At the hybrid DFT (HSE06) level, SbAsN2O2 in P1 shows an effective mass of electrons of 0.49 m0.

At the r²SCAN+D3(BJ) level, a freestanding sheet of monoclinic MoWSSe3 in P21/m (number of layers: 2) (remark: doubtful) shows an effective mass of electrons of 0.83 m0.

At the vdW-DF3-opt2 level, monoclinic Bi3CuO6 in P2/m shows an effective mass of electrons of 4.76 m0.

According to DFT (r2SCAN), triclinic SnBe2SiSb2As2 in P1 has an effective mass of electrons of 0.28 m0.

According to TASK, orthorhombic ordered MgS0.6Te0.4 in Immm (remark: doubtful) has an effective mass of electrons of 0.33 m0.

At the SCAN level, CsRb3Pd2H8 in P-4 shows an effective mass of electrons of 1.00 m0.

According to rev-vdW-DF2, triclinic H2AlCl5 in P1 has an effective mass of electrons of 0.49 m0.

At the DFT (LDA) level, monoclinic ReMoTaS6 in Cm shows an effective mass of electrons of 0.88 m0.

At the r²SCAN+D3(BJ) level, triclinic C14N2H6SeS in P1 shows an effective mass of electrons of 0.44 m0.

According to rVV10, tetragonal InRh2Nb2Sb in I-42d (remark: doubtful: the gap is so narrow that the bands may be inverted) has an effective mass of electrons of 0.19 m0.

According to DFT (LDA), rhombohedral HgCd3Sn4Se8 in R3m has an effective mass of electrons of 0.39 m0.

According to hybrid DFT (HSE06), a freestanding sheet of monoclinic PbGe2Br6 in C2/m (number of layers: 2) has an effective mass of electrons of 0.30 m0.

According to rev-vdW-DF2, monoclinic Ba4GeBr4 in C2/m has an effective mass of electrons of 0.54 m0.

At the DFT (LDA) level, monoclinic ordered BiSe0.75S1.25 in Cm (remark: doubtful) shows an effective mass of electrons of 0.38 m0.

According to TM, tetragonal TiZrHf2Ba4S12 in I4mm has an effective mass of electrons of 0.27 m0.

At the GLLB-SC level, monoclinic ZrS3 in P21/m shows an effective mass of electrons of 0.80 m0.

According to DFT (LDA), a freestanding sheet of CdCl2-type MgCl2 (number of layers: 2) has an effective mass of electrons of 0.36 m0.

According to hybrid DFT (HSE06), monoclinic HgCdMg2Se4 in Cm has an effective mass of electrons of 0.15 m0.

At the SCAN+rVV10 level, BaSrAg4Sn2S4Se4 in P2 shows an effective mass of electrons of 0.25 m0.

At the DFT (r2SCAN) level, Cd4ZnSeTe4 in I-4m2 shows an effective mass of electrons of 0.09 m0.

At the DFT (r2SCAN) level, LiBaSr3B3N6 in R-3m shows an effective mass of electrons of 0.39 m0.

At the r²SCAN+D3(BJ) level, triclinic ordered Si0.25Ge0.75S2 in P1 shows an effective mass of electrons of 0.86 m0.

At the DFT (r2SCAN) level, monoclinic Zn3MgSTe3 in Pm shows an effective mass of electrons of 0.18 m0.

According to DFT (LDA), Li2TlI3 in P-4m2 has an effective mass of electrons of 0.41 m0.

At the DFT (LDA) level, triclinic Al2In2Cu4S6TeSe in P1 shows an effective mass of electrons of 0.11 m0.

At the optB88-vdW level, orthorhombic SnBi2O5 in Cmc21 shows an effective mass of electrons of 0.56 m0.

At the DFT (r2SCAN) level, orthorhombic Pb5S2SeTe2 in Imm2 (remark: doubtful) shows an effective mass of electrons of 0.17 m0.

At the DFT (r2SCAN) level, monoclinic CdPb4S2Se3 in Cm (remark: doubtful) shows an effective mass of electrons of 0.24 m0.

At the hybrid DFT (HSE06) level, orthorhombic SrO3 in Aea2 shows an effective mass of electrons of 1.05 m0.

At the optPBE-vdW level, tetragonal NiCs2Cl5 in I4mm (remark: doubtful) shows an effective mass of electrons of 2.05 m0.

According to DFT (r2SCAN), monoclinic Bi3Ag4Li2Rb6Sb in Cm has an effective mass of electrons of 0.30 m0.

At the HSE06+D3(BJ) level, monoclinic ordered HfS1.6Se0.4 in C2/m (remark: doubtful) shows an effective mass of electrons of 0.59 m0.